{"formula": "CdTi4SnC2", "sg": "P-6m2, hexagonal", "xc": "PET-OMat-S (machine-learned potential)", "E_form [eV per atom]": -0.67}
{"formula": "Cu2InSb2", "sg": "P-3m1, trigonal", "xc": "hybrid DFT (HSE06)", "E_form [eV per atom]": 0.04}
{"formula": "ordered Zn2Ga0.5Al0.5", "sg": "Pmmm, orthorhombic", "xc": "DFT (r2SCAN)", "E_form [eV per atom]": 0.06}
{"formula": "Pb4SnSe3Te2", "sg": "R3m", "xc": "r2SCAN+rVV10+SOC", "remark": "doubtful: it includes the strain energy of another functional's geometry", "E_form [eV per atom]": -0.46}
{"formula": "RbCdYCl6", "sg": "P312", "xc": "hybrid DFT (HSE06)", "E_form [eV per atom]": -2.04}
{"formula": "Li2AlF5", "sg": "P4/mmm, tetragonal", "xc": "DFT (PBEsol)", "E_form [eV per atom]": -3.02}
{"formula": "Hf3CN2", "sg": "Immm", "xc": "DFT-LDA", "remark": "doubtful: it includes the strain energy of another functional's geometry", "E_form [eV per atom]": -1.86}
{"formula": "SnGe5", "sg": "Imm2, orthorhombic", "xc": "hybrid DFT (HSE06)", "E_form [eV per atom]": 0.03}
{"formula": "Ba3Zn2As4", "sg": "C2/m, monoclinic", "xc": "r2SCAN+SOC", "E_form [eV per atom]": -1.06}
{"formula": "Ti6Mn3TlIn2", "sg": "Cmmm, orthorhombic", "xc": "PET-OMat-S (machine-learned potential)", "E_form [eV per atom]": -0.20}
{"formula": "MgHg5Se4Te2", "sg": "P3m1, trigonal", "xc": "PBEsol+D3", "E_form [eV per atom]": -0.31}
{"formula": "Zr2SSeTe2", "sg": "P3m1", "xc": "rVV10", "E_form [eV per atom]": -1.17}